{"compound": "Hf2MoN2V", "space_group": "Amm2", "method": "PET-OMat-S (machine-learned potential)", "frequency of the lowest Γ-point optical mode (negative values denote imaginary frequencies) [cm⁻¹]": 68.74}
{"compound": "ordered In0.25Al0.75P", "space_group": "P3m1", "method": "r2SCAN+rVV10", "formation energy [eV/atom]": -0.61}
{"compound": "C14H12Cl6Si2", "space_group": "P-1", "system": "ε_biax = +0.5% in the (001) plane", "method": "HSE06+D3", "a-axis length [angstrom]": 6.472, "cell parameter along the b axis [angstrom]": 8.665, "c-axis lattice parameter [angstrom]": 9.493, "calculated density [g/cc]": 1.599, "average nearest-neighbour interatomic distance [angstrom]": 1.318, "d_min(C–first shell) [angstrom]": 1.082}
{"compound": "AlNbO6Pb2", "space_group": "Fm-3m", "system": "-1.2% [110] uniaxial strain", "method": "DFT-HSE06", "calculated energy gap [eV]": 3.59}
{"compound": "Ac2O3", "space_group": "P-3m1", "system": "ε_biax = -3% in the (0001) plane", "method": "DFT-PBEsol", "calculated direct band gap [eV]": 3.784}
{"compound": "AgPt5", "space_group": "P4/mmm", "system": "(100) in-plane biaxial strain of +1.6%, no out-of-plane cell relaxation", "method": "MACE-MPA-0 (machine-learned potential)", "ΔE vs. the undeformed cell [meV/atom]": 10.78, "mean in-plane stress σ_∥ (positive = tensile) [GPa]": 6.431}
{"compound": "ordered NbReS3.5Te0.5", "space_group": "Pm", "method": "HSE06+D3(BJ)", "mean atomic volume [Å³/atom]": 17.8}
{"compound": "Co2Ni2Pd3", "space_group": "R3m", "method": "EAM (force field)", "G_Hill [GPa]": 58.56, "Young's modulus E in the Hill approximation [GPa]": 157.5, "elastic stiffness coefficient c11 [GPa]": 261.6, "elastic stiffness coefficient c12 [GPa]": 128.7, "elastic stiffness coefficient c13 [GPa]": 114.1, "elastic stiffness coefficient c33 [GPa]": 287.8}
{"compound": "Ni2Ti3Cu3Al2", "space_group": "Pm", "method": "DFT-PBEsol", "remark": "doubtful: it relaxed to a cell whose proportions differ from the given one's by over 8%", "mean atomic volume [Å³/atom]": 13.2}
{"compound": "NbSe6Sn2", "space_group": "C2/m", "method": "r2SCAN+D3(BJ)", "mean atomic volume [Å³/atom]": 25.4}
{"compound": "Cl2SSb2SeZn", "space_group": "Cm", "method": "DFT-HSE06", "electron band mass [m₀]": 0.30}
{"compound": "C18H10Cl2O2S2", "space_group": "P-1", "system": "-2.4% [100] uniaxial strain", "method": "r2SCAN+D3(BJ)", "distance from H to its farthest first-shell neighbor [angstrom]": 1.091}
{"compound": "Fe6GaGe", "space_group": "P-6m2", "method": "DFT-r2SCAN", "remark": "doubtful: two programs disagree under PBEsol", "n(589 nm)": 3.100, "Im(ñ) at 589 nm": 3.441, "Im(ñ) at 193 nm": 1.869}
{"compound": "HfZr2VN4", "space_group": "Cm", "method": "DFT-HSE06", "total magnetic moment per atom [μ_B/atom]": 0.00}
{"compound": "GdHS", "space_group": "P4/nmm", "method": "HSE06+SOC", "largest single-site spin moment (m_max) [μB]": 6.819, "magnitude of the largest atomic orbital magnetic moment [μB]": 0.009}
{"compound": "CF2In2", "space_group": "R-3m", "method": "SevenNet-l3i5+D3(BJ) (machine-learned potential)", "formation energy [eV/atom]": -0.90}